Computed values

crystal	symmetry	method	remark	result	experiment
Bi3ClCuO12P3	P2_1/m	DFT-HSE06	-	volume per atom 17.2 Å^3/atom	-
Ta6Ni9Pt2CuCd2	P4mm	DFT-r2SCAN	-	bulk elastic modulus 170 GPa	-
LaSn	Cmcm	DFT-r2SCAN	the magnetic order is undecided	maximum local magnetic moment 0.04 μ_B; saturation magnetic polarisation Js 0.02 T; absolute DOS spin polarization at EF 9 %	-
Hf3OZn (130) surface	Cmcm	DFT-r2SCAN	-	r²SCAN ΔE_ads(H) -1.22 eV	-
N2NiW	P6_3/mmc	DFT-r2SCAN	-	calculated band-gap energy 0.00 eV	-
Cl2InTl	Fm-3m	r2SCAN+rVV10, harmonic	-	softest optical mode frequency at the Γ point (r2SCAN, negative for an unstable mode) 25 cm-1; max. phonon frequency at q = 0 (r2SCAN, without NAC) 140 cm-1; r2SCAN minimum phonon frequency ω_min over cell-doubling modes (< 0 if imaginary) -21 cm-1; phonon ω_min (r2SCAN, negative if imaginary, else 0) -21 cm-1; maximum phonon frequency (r2SCAN) 173 cm-1	-
Ti3W2B4C4	R-3m	DFT-PBEsol	-	total magnetic moment per atom 0.00 μ_B/atom	-
C5Mo4W3	P-6m2	DFT-r2SCAN	-	total magnetic moment per atom 0.00 μ_B/atom	-
N2SrTa2	R-3m	DFT-r2SCAN	-	total magnetic moment per atom 0.00 μ_B/atom	-
BNbW2 (111) surface	Cmcm	DFT-PBEsol	-	surface energy γ 3.47 J m-2	-
V2CN	R-3m	DFT-r2SCAN	-	maximum local magnetic moment 0.52 μ_B; saturation magnetic polarisation Js 0.00 T; absolute DOS spin polarization at EF 0.00 %; magnetic energy difference ΔE = E_other − EFM (lowest-energy other order) -7 meV per magnetic atom	-
Hf3Pd2CuInSn2	P3m1	DFT-r2SCAN	-	bulk elastic modulus 127 GPa	-
F6GaNaRbTl	F-43m	DFT-r2SCAN	-	stabilisation energy of the self-trapped hole relative to the delocalised hole 1.18 eV; separation between the STH level and the top of the valence band 2.81 eV	-
La2Al2B9	I4/mmm	DFT-r2SCAN	-	ΔHf -0.55 eV atom⁻¹	-
α-lithium metaaluminate	-	G0W0 with the Bethe-Salpeter equation (from r2SCAN)	estimated for the indirect exciton, with the direct one at 9.45 eV	calculated optical band gap (G0W0-BSE) 9.34 eV	-
ordered Hg0.2Cd0.8S	R3m	DD-r2SCANH with spin-orbit coupling	-	offset of the lowest direct gap above the band gap computed with DD-r²SCANH 0.00 eV	-
CaLaAlGeO6	Pc	DFT-r2SCAN	-	calculated density 5.82 g/cm3; cohesive energy (E_coh) 6.09 eV atom⁻¹	-
As2Hf3SbSi3	C2/m	DFT-r2SCAN	-	total magnetic moment per atom 0.00 μ_B/atom	-
ordered Mg0.8Cd0.2O	R-3m	DFT-HSE06	-	calculated Eg^dir 4.12 eV; calculated density 4.80 g/cm3; decomposition energy (negative if stable) 40 meV/atom	-
Ga4O8Sn	C2/m	HSE06 (on a learned potential's structures, which DFT didn't relax again where its forces were small, with any size correction from that potential's own relaxations, and in HSE06's lattice)	-	HSE06 3D percolation barrier for interstitial H migration 1.77 eV	-
Cs4In3AlSi2P8	P21212	r2SCAN+rVV10	-	bulk elastic modulus 33 GPa	-
α-germanium monosulfide	-	r2SCAN+rVV10	-	ΔHf -0.28 eV atom⁻¹	formation enthalpy = -69 kJ/mol, or -0.358 eV/atom (orthorhombic)
Al3BaLiN4	P4_2/m	G0W0 with the Bethe-Salpeter equation (from r2SCAN)	-	lowest G₀W₀-BSE excitation energy at Q = 0 3.85 eV; calculated binding energy of the exciton associated with the optical gap 0.33 eV	-
B23C18N23 (101) surface	Cm	DFT-r2SCAN	-	surface energy γ 0.59 J m-2	-
DyLa3Ni4	P3m1	DFT-r2SCAN	-	bulk elastic modulus 41 GPa	-
GeO47Ti15Zr8	P1	DFT-r2SCAN	-	calculated density 4.99 g/cm3; decomposition energy (negative if stable) 28 meV/atom; cohesive energy (E_coh) 6.95 eV atom⁻¹	-
F24P8PtTc (100) surface	P-43m	r2SCAN+rVV10	-	surface energy γ 0.06 J m-2	-
BiHf2LuPt3Sn2 (001) surface	P-4m2	DFT-r2SCAN	-	surface energy γ 1.16 J m-2	-
pyrochlore lanthanum stannate	-	G₀W₀@r2SCAN (with r2SCAN's spin-orbit coupling added)	-	calculated min. direct gap (G0W0, incl. SOC) 4.90 eV; calculated ΔEg (direct minus fundamental, SOC-corrected G0W0) 0.00 eV	-
Hf15O32Pd	P1	DFT-r2SCAN	-	ΔHf -3.57 eV atom⁻¹	-
ordered Sr0.5Ca1.5Ge0.5Si0.5	R-3m	DFT-HSE06	-	calculated band-gap energy 0.83 eV	-
Sr3Ce2O6	C2/m	DFT-r2SCAN	-	volume per atom 18.2 Å^3/atom	-